Relaxed structures from a DFT study of interstitial Al at the Si core of the basal 30° Shockley partial in SiC (P63mc)

They can include metastable forms and reference structures, such as a clean host or a free molecule. Learned potentials proposed many of the starting structures, and made any amorphous part.

The defect in the dipole's cell (AlC448Si448, charge +3), relaxed in r2SCAN:
897
Lattice="19.1785 -20.1684 -0.681 18.2296 20.1684 0.7312 0 0 12.3107" pbc="T T T"
Si 11.868 0.263 0.046
Si 20.806 -2.204 0.134
C 15.396 -0.332 0.087
C 17.27 -17.96 0.192
Si 20.838 -17.335 0.195
C 20.887 -15.445 0.249
C 20.895 -5.358 0.24
Si 19.098 -4.734 0.228
C 19.051 -2.837 0.157
C 24.433 -2.801 0.178
Si 15.488 -2.221 0.193
Si 27.603 0.708 0.198
C 15.552 -15.437 0.288
Si 19.116 -14.811 0.261
C 19.141 -12.917 0.291
C 24.502 -12.93 0.312
Si 15.588 -12.287 0.327
Si 20.926 -12.295 0.291
C 15.593 -10.405 0.326
C 20.932 -10.402 0.301
Si 17.369 -9.775 0.302
Si 22.712 -9.773 0.322
C 17.362 -7.882 0.283
C 22.705 -7.867 0.315
Si 15.581 -7.262 0.298
Si 20.913 -7.253 0.281
C 15.562 -5.377 0.271
C 26.286 -5.289 0.346
Si 13.78 -4.757 0.311
Si 24.466 -4.715 0.273
C 13.742 -2.864 0.275
Si 10.25 -2.319 0.337
Si 26.194 -2.192 0.261
C 13.805 -12.904 0.367
C 10.258 -10.387 0.429
C 26.289 -10.407 0.381
Si 12.038 -9.77 0.377
Si 28.072 -9.782 0.449
C 12.034 -7.892 0.357
Si 10.253 -7.282 0.418
Si 26.287 -7.231 0.385
C 10.25 -5.413 0.422
C 28.068 -7.859 0.473
Si 8.479 -4.784 0.496
C 8.487 -2.907 0.535
C 31.681 -5.361 0.595
Si 29.914 -4.738 0.555
C 29.97 -2.823 0.64
Si 8.667 0.245 0.591
C 3.22 -2.847 0.666
Si 5 -2.223 0.65
Si 31.789 -2.202 0.699
C 5.073 -0.329 0.748
C 31.86 -0.302 0.827
Si 3.327 0.31 0.777
Si 35.428 0.32 0.837
C 3.425 2.2 0.873
Si 7.051 2.783 0.937
Si 30.155 0.366 0.953
C 8.848 2.112 0.989
C 30.194 2.246 1.032
Si 33.748 2.848 0.964
C 7.091 4.682 0.995
Si 5.304 5.332 0.963
Si 7.113 7.85 1.038
Si 10.699 5.29 1.121
Si 32.024 5.38 1.074
C 10.691 7.208 1.122
Si 28.496 3.027 1.18
C 28.493 4.854 1.177
Si 26.707 5.441 1.248
C 26.708 7.305 1.235
Si 12.474 7.844 1.205
Si 28.489 7.916 1.176
C 12.467 9.749 1.214
Si 24.926 10.404 1.23
C 24.929 12.281 1.224
Si 12.481 12.905 1.247
C 25.01 2.249 1.319
C 12.499 4.68 1.258
C 23.185 4.752 1.325
Si 16.076 5.347 1.327
Si 21.4 5.376 1.345
C 16.054 7.242 1.283
C 21.386 7.263 1.311
Si 17.828 7.874 1.305
Si 23.151 7.903 1.287
C 17.82 9.762 1.292
C 23.15 9.777 1.267
Si 14.253 10.38 1.261
Si 19.598 10.398 1.293
C 14.257 12.284 1.281
C 19.605 12.29 1.3
Si 17.832 12.91 1.308
Si 23.16 12.91 1.27
C 17.855 14.801 1.339
C 23.175 14.791 1.301
Si 16.089 15.431 1.338
Si 21.413 15.43 1.337
C 14.342 2.187 1.422
C 19.708 2.213 1.429
Si 12.523 2.782 1.353
Si 17.913 2.836 1.427
Si 23.216 2.872 1.376
C 17.867 4.723 1.359
C 16.135 17.329 1.4
Si 17.93 17.96 1.417
C 23.358 -0.302 1.52
Si 19.798 0.321 1.536
Si 25.07 0.365 1.462
C 18.002 19.856 1.495
C 18.059 -0.325 1.575
Si 14.45 0.296 1.6
C 19.931 -17.962 1.72
Si 18.172 -17.33 1.74
C 16.393 -2.849 1.731
C 21.731 -2.826 1.691
Si 18.144 -2.213 1.685
Si 23.489 -2.19 1.693
C 12.664 -0.353 1.694
C 18.215 -15.442 1.794
Si 16.451 -14.805 1.826
Si 21.794 -14.82 1.797
C 21.819 -12.919 1.827
Si 18.254 -12.292 1.835
Si 23.607 -12.302 1.849
C 18.26 -10.405 1.839
Si 20.038 -9.774 1.837
C 14.695 -7.882 1.846
C 20.03 -7.876 1.822
Si 18.245 -7.257 1.815
C 18.225 -5.368 1.778
C 23.583 -5.338 1.812
Si 16.437 -4.742 1.792
Si 21.775 -4.727 1.772
C 27.213 -2.73 1.819
Si 12.827 -2.235 1.807
C 16.471 -12.915 1.856
Si 12.928 -12.267 1.918
C 12.929 -10.396 1.908
C 23.61 -10.4 1.866
Si 14.704 -9.77 1.867
Si 25.394 -9.772 1.91
C 25.389 -7.849 1.913
Si 12.913 -7.265 1.883
Si 23.594 -7.243 1.856
C 12.895 -5.38 1.867
Si 11.113 -4.757 1.944
Si 27.198 -4.681 1.905
Si 9.365 -9.768 1.977
C 9.363 -7.897 1.963
Si 7.59 -7.273 2.023
Si 28.97 -7.245 2.034
C 7.598 -5.401 2.045
C 11.067 -2.833 1.951
C 28.978 -5.327 2.051
Si 5.84 -4.75 2.105
Si 7.666 -2.26 2.117
Si 32.594 -4.735 2.162
C 5.876 -2.857 2.163
C 32.641 -2.831 2.232
Si 2.352 -2.211 2.215
Si 29.059 -2.17 2.164
C 7.827 -0.369 2.195
Si 34.447 -2.206 2.268
C 2.419 -0.316 2.293
Si 0.671 0.317 2.316
Si 6.026 0.284 2.277
C 34.516 -0.31 2.362
Si 32.771 0.333 2.406
C 6.125 2.172 2.444
Si 4.346 2.816 2.429
C 29.268 -0.297 2.465
Si 27.638 0.568 2.476
C 32.844 2.217 2.497
C 4.395 4.71 2.487
Si 9.781 2.722 2.618
Si 31.105 2.871 2.581
C 9.792 4.642 2.624
C 31.124 4.751 2.619
Si 8.002 5.303 2.558
C 8.009 7.218 2.583
C 27.624 2.39 2.734
Si 29.379 5.442 2.707
C 29.379 7.306 2.709
Si 9.794 7.839 2.651
C 9.788 9.751 2.677
Si 11.573 10.38 2.744
Si 25.848 2.936 2.839
C 25.827 4.796 2.803
Si 13.395 5.324 2.798
Si 24.049 5.406 2.849
C 13.377 7.227 2.759
C 24.043 7.284 2.823
Si 15.156 7.86 2.81
Si 20.492 7.885 2.847
Si 25.815 7.914 2.781
C 15.146 9.754 2.806
C 20.487 9.768 2.83
C 25.816 9.78 2.761
Si 16.928 10.389 2.829
Si 22.262 10.405 2.811
C 11.572 12.294 2.77
C 16.934 12.287 2.842
C 22.269 12.29 2.812
Si 15.159 12.906 2.83
Si 20.498 12.913 2.839
C 11.608 2.133 2.895
C 22.361 2.227 2.931
Si 15.237 2.821 2.95
C 15.193 4.71 2.867
C 20.529 4.734 2.895
Si 18.743 5.36 2.89
C 18.723 7.252 2.85
C 15.182 14.802 2.861
C 20.518 14.799 2.87
Si 18.754 15.432 2.888
C 18.796 17.327 2.945
C 26.052 -0.256 3.004
Si 22.439 0.338 3.047
C 17.04 2.203 2.975
Si 20.571 2.85 2.953
C 15.405 -0.337 3.131
C 20.704 -0.315 3.09
Si 17.146 0.309 3.088
C 19.05 -2.837 3.236
Si 20.806 -2.204 3.21
C 17.269 -17.96 3.27
Si 20.839 -17.336 3.271
C 20.888 -15.446 3.326
Si 19.117 -14.812 3.338
C 15.563 -5.378 3.345
C 20.896 -5.358 3.317
Si 19.099 -4.734 3.306
C 13.743 -2.869 3.332
C 24.449 -2.794 3.256
Si 15.488 -2.224 3.257
Si 26.229 -2.138 3.288
Si 11.791 0.252 3.295
C 15.553 -15.437 3.365
C 13.806 -12.905 3.445
C 19.141 -12.917 3.369
C 24.5 -12.928 3.39
Si 15.588 -12.287 3.403
Si 20.926 -12.296 3.368
C 15.593 -10.406 3.4
C 20.932 -10.402 3.378
Si 17.369 -9.775 3.378
Si 22.712 -9.773 3.398
C 12.034 -7.892 3.434
C 17.362 -7.882 3.359
C 22.705 -7.868 3.39
Si 15.582 -7.262 3.375
Si 20.914 -7.253 3.358
C 26.283 -5.308 3.427
Si 13.781 -4.759 3.384
Si 24.475 -4.705 3.35
C 10.257 -10.385 3.508
C 26.288 -10.408 3.458
Si 12.038 -9.77 3.454
Si 28.072 -9.782 3.526
Si 10.253 -7.284 3.486
Si 26.285 -7.23 3.464
C 10.249 -5.416 3.492
C 28.067 -7.863 3.551
Si 8.477 -4.79 3.585
Si 29.904 -4.717 3.627
C 8.475 -2.918 3.646
Si 10.229 -2.317 3.598
C 31.676 -5.356 3.673
C 3.221 -2.846 3.737
C 29.94 -2.812 3.696
Si 5.002 -2.223 3.719
Si 31.762 -2.195 3.777
C 5.082 -0.329 3.791
Si 3.331 0.309 3.834
Si 8.594 0.26 3.84
C 31.864 -0.298 3.934
Si 35.428 0.32 3.916
C 3.428 2.199 3.948
Si 30.128 0.358 4.016
Si 7.037 2.798 4.022
Si 33.748 2.848 4.043
Si 5.301 5.337 4.042
C 8.813 2.136 4.085
C 30.207 2.24 4.118
C 7.083 4.692 4.074
Si 7.112 7.85 4.116
C 10.219 -0.508 4.16
Si 28.491 2.957 4.248
Si 10.7 5.29 4.195
Si 32.025 5.379 4.153
C 10.692 7.207 4.198
C 12.504 4.685 4.329
C 28.49 4.815 4.254
Si 26.713 5.429 4.324
C 26.71 7.299 4.313
Si 12.475 7.844 4.282
Si 28.488 7.918 4.256
C 12.467 9.748 4.292
C 23.151 9.777 4.345
Si 14.252 10.381 4.338
Si 24.926 10.405 4.307
C 24.93 12.283 4.301
Si 12.478 12.91 4.325
Si 23.16 12.91 4.346
C 24.997 2.26 4.395
Si 12.536 2.792 4.425
Si 23.217 2.874 4.45
C 17.866 4.722 4.437
C 23.183 4.753 4.402
Si 16.075 5.345 4.405
Si 21.4 5.377 4.421
C 16.054 7.241 4.361
C 21.385 7.264 4.388
Si 17.828 7.873 4.382
Si 23.152 7.902 4.364
C 17.82 9.762 4.37
Si 19.598 10.397 4.371
C 14.255 12.286 4.358
C 19.605 12.29 4.378
Si 17.832 12.91 4.386
C 17.855 14.801 4.417
C 23.175 14.791 4.374
Si 16.089 15.431 4.416
Si 21.413 15.43 4.412
Si 25.088 0.375 4.504
C 14.359 2.188 4.494
C 19.707 2.212 4.507
Si 17.912 2.834 4.505
C 16.136 17.329 4.478
Si 17.93 17.96 4.495
C 23.359 -0.296 4.589
Si 19.793 0.32 4.613
C 18.001 19.856 4.573
C 18.045 -0.323 4.655
Si 14.536 0.295 4.662
C 19.934 -17.963 4.797
Si 18.173 -17.331 4.818
Si 21.777 -4.727 4.847
C 16.382 -2.845 4.809
C 21.731 -2.826 4.765
Si 18.137 -2.212 4.761
Si 23.491 -2.184 4.752
C 12.848 -0.369 4.75
C 18.216 -15.443 4.872
Si 16.451 -14.805 4.904
Si 21.791 -14.816 4.875
C 16.47 -12.915 4.934
C 21.817 -12.918 4.905
Si 18.254 -12.292 4.913
Si 23.606 -12.303 4.927
C 18.259 -10.405 4.917
C 23.609 -10.402 4.944
Si 14.709 -9.776 4.945
Si 20.037 -9.775 4.914
C 14.706 -7.895 4.924
C 20.029 -7.876 4.899
Si 18.243 -7.257 4.892
Si 23.594 -7.245 4.931
C 12.928 -5.419 4.944
C 18.221 -5.368 4.855
C 23.581 -5.342 4.886
Si 16.432 -4.74 4.869
C 27.2 -2.741 4.883
Si 12.873 -2.262 4.881
Si 12.928 -12.268 4.994
C 12.93 -10.396 4.986
Si 25.392 -9.774 4.987
C 9.365 -7.889 5.042
C 25.387 -7.856 4.99
Si 12.93 -7.285 4.961
Si 11.154 -4.837 5.018
Si 27.191 -4.681 4.972
C 11.168 -3.009 5.02
Si 9.366 -9.764 5.056
Si 7.589 -7.275 5.102
Si 28.969 -7.244 5.108
C 7.591 -5.405 5.126
C 28.975 -5.33 5.126
Si 5.83 -4.756 5.184
Si 32.593 -4.734 5.235
C 5.844 -2.871 5.243
Si 7.603 -2.252 5.199
Si 29.027 -2.164 5.218
C 32.639 -2.834 5.303
Si 2.359 -2.211 5.293
Si 34.444 -2.206 5.343
C 7.615 -0.359 5.295
C 2.437 -0.316 5.369
C 34.527 -0.311 5.442
Si 0.679 0.315 5.393
Si 5.93 0.3 5.368
C 29.161 -0.272 5.512
Si 32.785 0.331 5.473
C 6.101 2.186 5.524
Si 4.335 2.828 5.509
C 32.85 2.216 5.578
Si 31.109 2.868 5.647
C 4.388 4.717 5.565
Si 8.004 5.303 5.635
Si 9.8 2.735 5.686
C 9.798 4.649 5.701
C 31.127 4.749 5.698
C 8.009 7.218 5.66
Si 9.794 7.838 5.728
C 27.594 2.377 5.784
Si 29.379 5.436 5.77
C 13.376 7.225 5.838
C 29.379 7.302 5.783
C 9.789 9.749 5.754
C 25.817 9.781 5.838
Si 11.572 10.38 5.821
C 11.571 12.294 5.847
C 10.245 -0.517 5.899
Si 25.838 2.942 5.898
C 15.191 4.709 5.948
C 25.822 4.799 5.882
Si 13.393 5.32 5.879
Si 24.047 5.408 5.924
C 18.723 7.252 5.928
C 24.043 7.285 5.901
Si 15.155 7.859 5.888
Si 20.493 7.885 5.924
Si 25.816 7.913 5.857
C 15.145 9.754 5.883
C 20.488 9.769 5.908
Si 16.928 10.389 5.906
Si 22.263 10.405 5.888
C 16.934 12.287 5.919
C 22.27 12.291 5.889
Si 15.159 12.906 5.907
Si 20.498 12.914 5.917
C 15.182 14.802 5.938
C 20.52 14.8 5.947
C 25.953 -0.292 6.048
C 11.639 2.152 5.955
C 22.363 2.227 6.01
Si 15.234 2.82 6.03
Si 20.572 2.849 6.031
C 20.53 4.733 5.972
Si 18.743 5.36 5.968
Si 18.756 15.433 5.965
C 18.8 17.328 6.023
Si 22.447 0.339 6.11
Si 27.593 0.558 6.085
C 17.038 2.203 6.057
C 15.397 -0.332 6.242
C 20.71 -0.316 6.169
Si 11.868 0.263 6.202
Si 17.142 0.31 6.186
C 17.271 -17.96 6.349
C 19.048 -2.838 6.31
C 24.427 -2.81 6.332
Si 15.489 -2.221 6.348
Si 20.802 -2.206 6.28
Si 26.194 -2.156 6.315
Si 20.838 -17.335 6.351
C 15.553 -15.437 6.444
C 20.887 -15.445 6.404
Si 19.116 -14.812 6.416
C 19.141 -12.917 6.446
Si 20.926 -12.296 6.446
C 17.362 -7.882 6.438
Si 20.914 -7.254 6.435
C 15.562 -5.377 6.426
C 20.894 -5.36 6.392
Si 19.098 -4.735 6.381
Si 24.466 -4.717 6.423
C 13.742 -2.864 6.431
C 13.806 -12.905 6.523
C 24.502 -12.931 6.468
Si 15.588 -12.287 6.482
C 15.593 -10.406 6.481
C 20.931 -10.403 6.456
C 26.288 -10.409 6.536
Si 12.038 -9.77 6.533
Si 17.369 -9.775 6.457
Si 22.712 -9.774 6.475
C 12.034 -7.892 6.512
C 22.704 -7.87 6.466
Si 15.581 -7.262 6.453
Si 26.283 -7.236 6.538
C 26.277 -5.316 6.5
Si 13.78 -4.756 6.467
Si 10.25 -2.319 6.492
C 10.257 -10.388 6.585
Si 28.072 -9.784 6.603
C 28.067 -7.864 6.628
Si 10.253 -7.282 6.574
C 10.25 -5.413 6.577
C 31.677 -5.357 6.749
Si 8.479 -4.784 6.651
Si 29.905 -4.72 6.69
C 8.487 -2.907 6.691
Si 8.667 0.245 6.747
C 3.22 -2.847 6.821
C 29.941 -2.812 6.755
Si 5 -2.223 6.805
Si 31.766 -2.202 6.843
C 5.073 -0.329 6.903
Si 3.327 0.31 6.932
C 31.875 -0.304 6.995
Si 35.429 0.32 6.993
C 3.425 2.2 7.028
Si 30.153 0.342 7.056
C 8.848 2.112 7.144
Si 7.051 2.783 7.093
Si 33.749 2.847 7.119
Si 5.304 5.332 7.119
C 30.198 2.234 7.19
C 7.09 4.682 7.15
Si 32.024 5.379 7.229
Si 7.112 7.85 7.194
Si 28.491 2.995 7.296
C 28.491 4.834 7.324
Si 10.699 5.29 7.276
C 10.691 7.207 7.277
Si 28.489 7.914 7.332
C 12.499 4.68 7.413
Si 26.709 5.434 7.398
C 16.054 7.242 7.438
C 26.709 7.301 7.39
Si 12.474 7.844 7.36
Si 23.152 7.902 7.441
C 12.467 9.748 7.369
C 17.82 9.762 7.447
C 23.15 9.776 7.422
Si 14.252 10.381 7.416
Si 19.598 10.398 7.448
Si 24.926 10.404 7.385
C 14.256 12.285 7.436
C 24.929 12.281 7.379
Si 12.479 12.909 7.4
Si 23.16 12.91 7.426
C 25.004 2.249 7.477
Si 12.523 2.782 7.508
Si 23.212 2.873 7.53
C 17.867 4.723 7.514
C 23.185 4.751 7.48
Si 16.076 5.346 7.482
Si 21.4 5.376 7.499
C 21.386 7.263 7.466
Si 17.828 7.874 7.459
C 19.605 12.29 7.455
Si 17.832 12.91 7.463
C 17.855 14.801 7.494
C 23.175 14.791 7.456
Si 16.089 15.431 7.492
Si 21.413 15.43 7.492
Si 25.058 0.373 7.556
C 14.342 2.187 7.577
C 19.708 2.213 7.584
Si 17.913 2.836 7.582
C 16.135 17.329 7.554
Si 17.93 17.96 7.571
C 18.06 -0.325 7.73
C 23.357 -0.305 7.693
Si 19.798 0.32 7.689
C 18.003 19.856 7.65
C 21.716 -2.83 7.842
Si 18.144 -2.213 7.839
Si 23.462 -2.195 7.813
C 12.664 -0.353 7.849
Si 14.45 0.296 7.755
C 19.931 -17.962 7.876
Si 18.173 -17.33 7.895
C 18.216 -15.443 7.95
C 18.225 -5.368 7.933
Si 16.437 -4.742 7.947
Si 21.769 -4.732 7.924
C 16.393 -2.849 7.887
C 27.205 -2.756 7.931
Si 16.452 -14.805 7.982
Si 21.794 -14.82 7.952
C 16.471 -12.915 8.012
C 21.819 -12.92 7.983
Si 18.254 -12.292 7.99
Si 23.607 -12.303 8.004
C 18.26 -10.405 7.994
C 23.609 -10.401 8.021
Si 14.704 -9.771 8.023
Si 20.038 -9.774 7.992
C 14.695 -7.882 8.002
C 20.03 -7.876 7.977
Si 12.913 -7.265 8.039
Si 18.245 -7.258 7.97
Si 23.591 -7.252 8.008
C 12.895 -5.38 8.022
C 23.575 -5.35 7.962
Si 27.196 -4.703 8.032
Si 12.827 -2.235 7.962
Si 12.927 -12.27 8.072
C 12.928 -10.398 8.063
Si 9.364 -9.769 8.132
Si 25.393 -9.775 8.066
C 9.363 -7.897 8.118
C 25.387 -7.854 8.07
Si 11.113 -4.757 8.099
C 11.068 -2.833 8.106
Si 7.59 -7.273 8.178
Si 28.971 -7.249 8.182
C 7.598 -5.401 8.201
C 28.98 -5.33 8.198
Si 5.84 -4.75 8.261
Si 32.594 -4.736 8.31
C 5.876 -2.857 8.319
Si 7.666 -2.26 8.272
Si 29.06 -2.193 8.283
C 32.639 -2.833 8.378
Si 2.352 -2.211 8.371
Si 34.446 -2.207 8.419
C 7.826 -0.369 8.35
C 2.419 -0.316 8.448
Si 6.026 0.284 8.432
Si 27.655 0.607 8.412
C 34.52 -0.311 8.521
Si 0.671 0.316 8.471
C 29.246 -0.311 8.628
Si 32.775 0.331 8.552
C 6.126 2.172 8.599
Si 4.346 2.816 8.585
C 4.395 4.71 8.642
C 32.845 2.215 8.654
Si 31.104 2.868 8.724
Si 8.002 5.302 8.713
C 8.009 7.217 8.738
Si 9.781 2.722 8.774
C 9.792 4.642 8.78
C 31.124 4.747 8.775
Si 9.794 7.839 8.806
C 9.788 9.75 8.832
C 27.617 2.377 8.87
Si 29.376 5.431 8.854
C 13.377 7.227 8.914
C 29.377 7.298 8.863
Si 25.816 7.913 8.935
C 25.816 9.779 8.916
Si 11.573 10.379 8.898
C 11.572 12.292 8.925
Si 25.848 2.941 8.979
C 15.193 4.71 9.022
C 25.827 4.796 8.957
Si 13.395 5.324 8.954
Si 18.742 5.361 9.045
Si 24.049 5.408 9.002
C 18.723 7.253 9.005
C 24.044 7.284 8.978
Si 15.156 7.86 8.965
Si 20.492 7.886 9.002
C 15.146 9.754 8.961
C 20.487 9.769 8.985
Si 16.928 10.389 8.984
Si 22.262 10.405 8.966
C 16.935 12.287 8.997
C 22.269 12.29 8.967
Si 15.159 12.906 8.984
Si 20.498 12.913 8.994
C 15.183 14.802 9.016
C 20.518 14.799 9.025
Si 18.754 15.432 9.043
C 11.608 2.133 9.051
C 17.04 2.203 9.131
C 22.359 2.228 9.089
Si 15.237 2.821 9.105
Si 20.567 2.851 9.109
C 20.529 4.734 9.05
C 18.796 17.327 9.1
C 20.7 -0.316 9.249
C 26.087 -0.286 9.198
Si 17.146 0.309 9.243
Si 22.427 0.34 9.198
Si 26.114 -2.262 9.291
C 15.405 -0.337 9.286
C 17.269 -17.96 9.426
Si 20.84 -17.336 9.427
C 19.048 -2.838 9.393
C 24.387 -2.824 9.398
Si 15.489 -2.224 9.413
Si 20.802 -2.205 9.365
C 15.553 -15.437 9.521
C 20.888 -15.445 9.482
Si 19.117 -14.812 9.493
C 19.141 -12.917 9.524
C 24.5 -12.927 9.545
Si 20.926 -12.296 9.523
C 20.932 -10.402 9.534
Si 17.369 -9.775 9.534
C 17.362 -7.882 9.514
C 22.704 -7.869 9.547
Si 15.582 -7.262 9.531
Si 20.913 -7.254 9.514
C 15.563 -5.378 9.501
C 20.894 -5.358 9.473
Si 13.781 -4.759 9.539
Si 19.097 -4.735 9.462
Si 24.452 -4.737 9.5
C 13.743 -2.869 9.488
Si 11.791 0.252 9.45
C 13.806 -12.905 9.6
Si 15.588 -12.287 9.558
C 15.593 -10.406 9.556
C 26.288 -10.408 9.615
Si 12.038 -9.77 9.608
Si 22.712 -9.775 9.554
C 12.034 -7.892 9.589
Si 10.253 -7.284 9.642
Si 26.284 -7.237 9.618
C 10.249 -5.416 9.647
C 26.28 -5.297 9.578
C 10.257 -10.387 9.663
Si 28.072 -9.784 9.681
C 28.068 -7.86 9.706
Si 8.477 -4.79 9.74
C 31.681 -5.362 9.826
Si 29.913 -4.737 9.766
C 8.475 -2.918 9.801
C 29.957 -2.828 9.837
Si 10.229 -2.317 9.753
C 3.221 -2.846 9.892
Si 5.002 -2.223 9.875
Si 31.782 -2.2 9.922
C 5.082 -0.329 9.947
Si 3.331 0.309 9.989
Si 8.594 0.26 9.996
C 31.861 -0.303 10.088
Si 35.43 0.32 10.071
Si 30.141 0.369 10.142
C 3.428 2.199 10.103
C 8.813 2.136 10.24
Si 7.037 2.798 10.178
Si 33.748 2.849 10.196
C 7.083 4.692 10.23
Si 5.301 5.337 10.197
C 10.219 -0.508 10.315
C 30.203 2.236 10.273
Si 32.025 5.379 10.306
Si 7.112 7.85 10.271
Si 28.487 2.949 10.39
C 28.486 4.807 10.405
Si 10.7 5.29 10.35
C 10.692 7.207 10.354
Si 12.475 7.844 10.437
Si 28.488 7.917 10.408
C 12.467 9.748 10.447
C 24.998 2.275 10.549
C 12.504 4.685 10.484
Si 26.712 5.43 10.477
C 16.054 7.241 10.516
C 21.384 7.265 10.543
C 26.71 7.299 10.467
Si 17.828 7.873 10.537
Si 23.151 7.904 10.518
C 17.82 9.762 10.525
C 23.15 9.777 10.5
Si 14.253 10.38 10.493
Si 19.598 10.397 10.526
Si 24.926 10.405 10.461
C 14.257 12.284 10.514
C 19.605 12.29 10.533
C 24.93 12.283 10.456
Si 12.481 12.905 10.478
Si 17.832 12.91 10.541
Si 23.16 12.91 10.501
C 23.175 14.791 10.529
C 14.359 2.188 10.649
Si 12.536 2.792 10.58
Si 23.205 2.885 10.605
C 17.866 4.722 10.592
C 23.181 4.758 10.558
Si 16.074 5.345 10.561
Si 21.397 5.379 10.577
C 17.855 14.801 10.572
Si 16.089 15.431 10.57
Si 21.413 15.43 10.567
C 16.135 17.329 10.632
Si 17.931 17.96 10.649
Al 27.365 -0.713 10.665
Si 25.023 0.423 10.667
C 19.706 2.213 10.663
Si 17.91 2.835 10.661
C 18.002 19.855 10.73
C 18.042 -0.323 10.811
C 23.35 -0.301 10.75
Si 14.535 0.295 10.817
Si 19.789 0.32 10.77
C 21.729 -2.826 10.925
Si 18.137 -2.212 10.919
Si 23.48 -2.188 10.92
C 12.848 -0.369 10.906
C 19.934 -17.963 10.953
Si 18.173 -17.331 10.973
C 18.216 -15.443 11.027
Si 21.791 -14.816 11.031
Si 18.243 -7.257 11.048
C 18.221 -5.367 11.012
C 23.578 -5.343 11.047
Si 16.432 -4.74 11.025
Si 21.771 -4.729 11.005
C 16.383 -2.845 10.966
C 27.206 -2.694 11.04
Si 12.873 -2.262 11.036
Si 16.451 -14.805 11.059
C 16.47 -12.914 11.089
C 21.817 -12.917 11.061
Si 12.928 -12.268 11.149
Si 18.254 -12.292 11.068
Si 23.607 -12.302 11.083
C 12.929 -10.396 11.141
C 18.259 -10.405 11.072
C 23.61 -10.4 11.1
Si 14.709 -9.776 11.1
Si 20.037 -9.774 11.07
Si 25.393 -9.774 11.144
C 14.706 -7.895 11.079
C 20.029 -7.876 11.055
C 25.388 -7.851 11.148
Si 12.93 -7.285 11.116
Si 23.592 -7.249 11.09
C 12.928 -5.419 11.099
Si 27.197 -4.706 11.12
Si 9.366 -9.765 11.21
C 9.366 -7.889 11.197
Si 11.154 -4.837 11.173
C 11.168 -3.009 11.175
Si 7.589 -7.275 11.257
Si 28.97 -7.249 11.264
C 7.591 -5.405 11.281
C 28.98 -5.319 11.279
Si 5.83 -4.756 11.339
Si 32.595 -4.739 11.39
C 5.844 -2.871 11.398
Si 7.603 -2.252 11.354
Si 29.154 -2.267 11.41
Si 2.359 -2.211 11.448
C 32.641 -2.835 11.459
Si 34.449 -2.207 11.498
C 7.615 -0.359 11.45
C 2.438 -0.316 11.525
Si 0.679 0.315 11.548
Si 5.93 0.3 11.523
C 29.089 -0.282 11.634
C 34.524 -0.311 11.596
Si 32.785 0.335 11.626
C 6.101 2.186 11.68
C 32.847 2.218 11.732
Si 4.335 2.828 11.665
C 4.388 4.718 11.72
Si 9.8 2.735 11.841
Si 31.109 2.873 11.801
Si 8.004 5.303 11.79
C 8.009 7.218 11.816
C 9.798 4.649 11.856
C 31.125 4.75 11.852
Si 29.377 5.436 11.923
C 29.378 7.302 11.936
Si 9.795 7.838 11.884
C 9.789 9.751 11.91
C 27.598 2.425 11.961
C 25.819 4.81 12.037
Si 13.393 5.32 12.035
C 13.376 7.225 11.993
Si 15.155 7.859 12.043
Si 25.816 7.915 12.012
C 15.146 9.754 12.039
C 25.817 9.782 11.993
Si 11.573 10.379 11.977
Si 22.263 10.405 12.044
C 11.572 12.296 12.003
C 22.27 12.291 12.045
C 10.245 -0.517 12.054
C 11.639 2.152 12.11
Si 25.828 2.961 12.067
C 15.191 4.71 12.103
C 20.53 4.734 12.127
Si 18.742 5.361 12.123
Si 24.044 5.414 12.082
C 18.723 7.253 12.083
C 24.042 7.288 12.056
Si 20.493 7.886 12.08
C 20.488 9.769 12.063
Si 16.928 10.389 12.062
C 16.935 12.286 12.075
Si 15.16 12.905 12.062
Si 20.498 12.914 12.072
C 15.183 14.801 12.094
C 20.52 14.8 12.103
Si 18.755 15.433 12.12
C 26.015 -0.275 12.178
C 17.037 2.203 12.213
C 22.363 2.228 12.165
Si 15.233 2.82 12.186
Si 20.57 2.851 12.187
C 18.8 17.328 12.178
C 20.706 -0.316 12.323
Si 17.141 0.31 12.342
Si 22.437 0.341 12.281
